According to DFT-r2SCAN, AlOsFeNb in F-43m has a mean Bader basin volume (Nb) of 12.1 Å³, a mean Bader basin volume (Fe) of 13.7 Å³, a mean Bader basin volume (Os) of 24.4 Å³ and a mean Bader basin volume (Al) of 5.4 Å³.